Computed values

At the HISS level, a Ge DB (back bonds: 2 Ge, 1 O) + Br near the GeO2/Ge(001) interface (at a depth of 0.8 Å in the Ge from interface 1) (remark: one site in one model; shallow levels aren't counted; a lower structure may be missing) shows a charge state stable for all Fermi levels in the Ge band gap of 0.00 e.